Relaxed structures from a DFT study of La on Hf's site next to Sc on Hf's site in HfZrO4 (Pc); polar orthorhombic phase, Hf and Zr in alternate (001) planes

They can include metastable forms, forms that only their symmetry keeps from distorting, and reference structures, such as a clean host or a free molecule. Many lattices were held, and may come from another functional. Learned potentials proposed many of the starting structures, and made any amorphous part.

A supercell with the defect (22 Hf, 1 La, 96 O, 1 Sc and 24 Zr atoms, charge -1, net moment 1 μB), relaxed in HSE06:
144
Lattice="-5.2731 -10.1022 5.0861 -5.25 5.0511 -10.1482 5.2808 -5.0511 -10.1641" pbc="T T T"
Zr -0.138 -1.158 -17.759
O -1.386 -4.866 -16.507
O -1.402 0.194 -16.493
O -0.703 -2.192 -15.946
Hf -2.423 -6.248 -15.263
Hf 0.221 -3.867 -15.235
Hf -2.437 -1.168 -15.229
O -3.83 -5.265 -14.005
O -1.173 -4.887 -14.008
O -3.807 -0.176 -13.977
O -1.182 0.152 -13.999
O -4.531 -2.872 -13.452
O 0.743 -2.87 -13.458
O -4.558 -7.916 -13.407
O -1.916 -7.224 -13.443
O -1.93 -2.178 -13.399
Zr -2.738 -3.939 -12.819
Zr -2.778 -8.896 -12.672
Zr -5.447 -6.239 -12.683
Zr -0.133 -6.241 -12.685
Zr 2.504 -3.87 -12.698
Zr -0.123 -1.175 -12.691
Zr -2.772 1.175 -12.665
O -1.363 -4.908 -11.463
O -4.149 -0.079 -11.476
O -1.299 0.262 -11.47
O -4.036 -10.268 -11.397
O -1.411 -9.911 -11.399
O -3.967 -5.275 -11.419
O 1.265 -5.253 -11.419
O 3.886 -4.856 -11.417
O -0.601 -2.291 -10.977
O -3.349 -7.881 -10.861
O -0.715 -7.251 -10.866
O -5.973 -7.24 -10.86
O -3.399 -3.331 -10.937
O 1.985 -2.891 -10.865
O -5.949 -2.151 -10.88
O -3.333 2.197 -10.848
Hf 2.831 -6.224 -10.161
Hf 0.228 -3.902 -10.167
Hf -2.439 -11.266 -10.14
Hf -5.081 -8.919 -10.133
Hf 0.185 -8.925 -10.149
Hf -2.441 -6.194 -10.135
Sc -5.22 -3.889 -10.057
La -2.573 -1.331 -10.119
Hf -5.107 1.214 -10.133
O -3.814 -10.275 -8.882
O -1.192 -9.917 -8.886
O 1.44 -5.253 -8.888
O -1.203 -4.861 -8.908
O 4.069 -4.859 -8.902
O -6.5 0.202 -8.89
O -3.869 -5.284 -8.847
O -6.524 -4.902 -8.831
O -3.95 -0.049 -8.791
O -1.162 0.204 -8.819
O 3.337 -7.218 -8.353
O 0.735 -2.87 -8.373
O -4.461 -2.776 -8.388
O -1.915 -12.274 -8.343
O -4.569 -7.949 -8.322
O 0.698 -7.929 -8.333
O -7.187 -7.256 -8.341
O -1.927 -7.222 -8.333
O -7.163 -2.195 -8.349
O -4.553 2.265 -8.349
O -1.843 -2.24 -8.062
Zr -0.142 -11.284 -7.616
Zr -2.781 -8.913 -7.597
Zr 2.478 -8.913 -7.627
Zr -5.426 -6.25 -7.596
Zr -0.158 -6.229 -7.61
Zr -8.05 -3.885 -7.6
Zr -2.828 -3.909 -7.57
Zr 2.472 -3.87 -7.622
Zr -5.42 -1.155 -7.611
Zr -0.138 -1.191 -7.566
Zr -2.779 1.201 -7.588
O 1.237 -10.283 -6.355
O -4.001 -10.312 -6.32
O -1.394 -9.914 -6.336
O -9.304 -5.237 -6.319
O -4.055 -5.239 -6.305
O 1.226 -5.236 -6.341
O -6.676 -4.864 -6.304
O -1.404 -4.874 -6.328
O -4.027 -0.194 -6.297
O -1.408 0.198 -6.299
O -0.696 -12.281 -5.788
O -3.356 -7.912 -5.79
O 1.925 -7.918 -5.79
O -0.721 -7.245 -5.797
O -8.614 -2.862 -5.79
O 1.914 -2.853 -5.821
O -5.975 -2.204 -5.798
O -3.347 2.208 -5.794
O -5.974 -7.224 -5.744
O -3.351 -2.889 -5.728
O -0.668 -2.152 -5.67
Hf 0.184 -13.974 -5.074
Hf -2.446 -11.278 -5.076
Hf -5.1 -8.948 -5.063
Hf 0.181 -8.923 -5.09
Hf -2.461 -6.232 -5.066
Hf 0.191 -3.873 -5.052
Hf -2.447 -1.189 -5.063
Hf -7.716 -6.226 -5.042
Hf -5.097 -3.881 -5.042
O -3.821 -10.285 -3.802
O -1.198 -9.916 -3.816
O -9.092 -5.196 -3.796
O -3.836 -5.242 -3.798
O -6.468 -4.867 -3.782
O -1.21 -4.866 -3.812
O -3.832 -0.19 -3.796
O -1.208 0.194 -3.797
O -1.921 -12.276 -3.266
O -1.943 -7.236 -3.279
O 0.708 -2.864 -3.268
O -4.564 -7.92 -3.248
O -7.203 -7.212 -3.237
O -4.585 -2.894 -3.235
O -1.952 -2.161 -3.228
Zr -2.798 -8.926 -2.523
Zr -5.423 -6.241 -2.52
Zr -0.193 -6.248 -2.545
Zr -2.801 -3.867 -2.522
Zr -0.159 -1.179 -2.543
O -1.453 -9.959 -1.265
O -1.464 -4.857 -1.256
O -4.05 -10.271 -1.232
O -4.066 -5.229 -1.247
O -3.355 -7.907 -0.708
O -5.99 -7.237 -0.695
O -3.362 -2.856 -0.693
O -0.731 -2.173 -0.72
Hf -2.472 -11.282 0.018
Hf -5.099 -8.922 0.019
Hf -2.45 -6.229 0.003
O -3.862 -10.288 1.275
O -3.848 -5.24 1.267
O -4.565 -7.925 1.819
